Simulation summary

r2SCAN+rVV10 predicts that a free-standing (010) film of 6 cation layers cut from monoclinic (P21/c) HfO2 (with 1 HF taken up on each face per 26 Å² cell) (remark: the same calculation in HSE06 missed its lab check; sensitive to the arrangement of H; the k-mesh can miss a band edge) has an IE from the bulk valence band edge (two-face mean) of 7.87 eV.
r2SCAN+rVV10 gives a free-standing α-Al2O3(11-20) slab (corundum, R-3c) with 6 cation layers (Miller indices referred to a 4.8 × 4.8 × 13.0 Å cell, 2 HCl adsorbed per 36 Å² surface cell on each side) (remark: the same calculation in HSE06 missed its lab check; sensitive to the arrangement of H; the k-mesh can miss a band edge) an IE from the bulk valence band edge (two-face mean) of 8.88 eV.
r2SCAN+rVV10 gives a freestanding (111)-oriented ZrO2 thin film 8 cation layers thick, cut from the ferroelectric orthorhombic Pca2_1 phase (polar axis [001], F-substituted surfaces, 4 O per 46 Å² on each face exchanged for 2 F apiece) (remark: the same calculation in HSE06 missed its lab check; the k-mesh can miss a band edge) a depth of the bulk valence band maximum below the vacuum level of the positive polar face of 7.85 eV and a bulk-referenced ionization potential of the negatively polarized surface of 9.75 eV.
r2SCAN+rVV10 predicts that a free-standing (101) film of 4 cation layers cut from polar orthorhombic (Pca21) Hf0.5Zr0.5O2 (polar axis c, Hf and Zr in alternate planes, 1×2 cell, with 1 × (O²⁻ added on the positive face and O²⁻ taken off on the negative face) per 74 Å² cell) (remark: not checked against measurements; it may have no barrier to the lower form; only metastable; the k-mesh can miss a band edge) has an ionization potential of the positively poled surface of 6.29 eV, an ionization energy of the negative polar surface of 6.12 eV, an Eea (positively polarised face) of 2.45 eV, an electron affinity of the negative polar surface of 2.28 eV and a computed Eg (counting any surface states) of 3.84 eV.
HSE06 on r2SCAN+rVV10 geometries gives a free-standing (110) film of 10 cation layers cut from zinc blende (F-43m) AlN (indices in the a, b, c = 4.4, 4.4, 4.4 Å setting, adsorbate-free) (remark: this method missed its lab check; the k-mesh can miss a band edge) an IE from the bulk valence band edge (two-face mean) of 6.88 eV.
r2SCAN+rVV10 predicts that an isolated MgO(110) slab of 10 cation planes built from the B1 (Fm-3m) phase (2 by 2 cell, each surface having taken up 7 H2O for every 50 Å²) (remark: not checked against measurements; some molecules are loosely bound and turn easily; sensitive to the arrangement of H; the k-mesh can miss a band edge) has a mean ionization potential (IP) of the top and bottom surfaces of 6.96 eV, a mean electron affinity of the two faces of 1.48 eV and a computed Eg (counting any surface states) of 5.47 eV.
HSE06 on r2SCAN+rVV10 geometries gives a free-standing rutile (P42/mnm) TiO2(110) slab with 6 cation layers (before adsorption) (remark: not checked against measurements; the k-mesh can miss a band edge) a mean ionization potential (IP) of the top and bottom surfaces of 8.38 eV, a mean electron affinity of the two faces of 4.83 eV and a computed Eg (counting any surface states) of 3.55 eV.
one-shot HSE06 on r2SCAN+rVV10 orbitals and geometries gives an unsupported (-111) nanosheet comprising 6 cationic layers of m-HfO2 (P21/c) (Al-doped at the slab center, 2 Al on Hf sites and 1 oxygen vacancy per 44 Å², unpassivated) (remark: not checked against measurements; the k-mesh can miss a band edge) an ionisation energy on the higher-vacuum-level side of 7.62 eV, an IE (lower-E_vac face) of 7.56 eV, an electron affinity referenced to the higher of the slab's two vacuum levels of 2.26 eV, an EEA on the low-vacuum-level side of the slab of 2.20 eV and a computed Eg (counting any surface states) of 5.36 eV.